Simulation summary

Q: What does r²SCAN+U give for K2FeP2O7 (P-421m) (remark: the magnetic order is undecided)?
A: The net moment is 0.00 μB/atom.

Task: estimate the r²SCAN result for Li₂CaOs₂O₇ (No. 139).
Answer: net moment 0.00 μB/atom

Q: What does r²SCAN give for Na2TiMoO6 (R3)?
A: The net moment is 0.00 μB/atom.

Q: What does r²SCAN+U give for MgNiCo₂O₄ (No. 12)?
A: The net moment is 0.50 μB/atom.

Task: estimate the r²SCAN result for KRuF₆ (No. 148).
Answer: net moment 0.00 μB/atom

Task: estimate the GGA-PBE result for WMo2N2 (I4/mmm).
Answer: net moment 0.00 μB/atom

Q: What does HSE06 give for tetragonal YTaO₄ (No. 88)?
A: The net moment is 0.00 μB/atom.

Q: What does r²SCAN+rVV10 give for Cd₃Te₄ (No. 166)?
A: The net moment is 0.00 μB/atom.

Q: What does r²SCAN give for CsCl-type TlBr (No. 221)?
A: The net moment is 0.00 μB/atom.

Q: What does r²SCAN give for CsLuS₂ (No. 166)?
A: The net moment is 0.00 μB/atom.

Q: What does r²SCAN give for LiAlAsCl₇ (No. 186)?
A: The net moment is 0.00 μB/atom.

Q: What does r²SCAN give for NaLi₅B₂N₄ (No. 63)?
A: The net moment is 0.00 μB/atom.

Task: estimate the r²SCAN result for W3FeB4 (Pmm2).
Answer: net moment 0.00 μB/atom

Task: estimate the r²SCAN+D4 result for NSe₂Br₃ (No. 11).
Answer: net moment 0.00 μB/atom

Task: estimate the HSE06 result for BaAl₂B₂O₇ (No. 31).
Answer: net moment 0.00 μB/atom

Task: estimate the r²SCAN result for Nb₃BeGa (No. 26).
Answer: net moment 0.00 μB/atom

Task: estimate the r²SCAN+U+rVV10 result for RuWBr₆ (No. 162) (remark: the magnetic order is undecided).
Answer: net moment 0.25 μB/atom

Task: estimate the r²SCAN result for KMnP (No. 129).
Answer: net moment 0.00 μB/atom

Q: What does GGA-PBE give for La₂Pt₉B₆ (No. 191)?
A: The net moment is 0.03 μB/atom.

Task: estimate the LDA result for epsilon-CoSi.
Answer: net moment 0.00 μB/atom

Task: estimate the r²SCAN+rVV10 result for IrOF₄ (No. 20).
Answer: net moment 0.00 μB/atom

Q: What does r²SCAN give for SrZnGa (No. 187)?
A: The net moment is 0.00 μB/atom.

Q: What does GGA-PBE give for Tl₄TiS₄ (No. 9)?
A: The net moment is 0.00 μB/atom.

Q: What does r²SCAN give for ScTiRu₂ (No. 225)?
A: The net moment is 0.00 μB/atom.

Q: What does r²SCAN give for TiVMn (No. 99)?
A: The net moment is 0.02 μB/atom.

Task: estimate the r²SCAN+rVV10 result for Rb2In3 (I4/mmm).
Answer: net moment 0.00 μB/atom

Q: What does GGA-PBE give for Zr₃Ta₂Ir₃ (No. 193)?
A: The net moment is 0.00 μB/atom.

Task: estimate the r²SCAN result for MnRhZn₂ (No. 225).
Answer: net moment 0.00 μB/atom

Task: estimate the r²SCAN+U result for Cd₂MnWO₆ (No. 146).
Answer: net moment 0.00 μB/atom

Q: What does r²SCAN give for Ti₆Ni₈Be₁₅ (No. 225)?
A: The net moment is 0.00 μB/atom.

Task: estimate the r²SCAN+rVV10 result for Cu₂AlBS₄ (No. 82).
Answer: net moment 0.00 μB/atom

Q: What does r²SCAN give for Lu₆AgC₂Bi (No. 225)?
A: The net moment is 0.00 μB/atom.